Simulation summary

Q: What does DFT (r2SCAN) give for Sr₂NiPd₃ in R3̄m, No. 166?
A: The atomic volume is 19.3 Å^3/atom.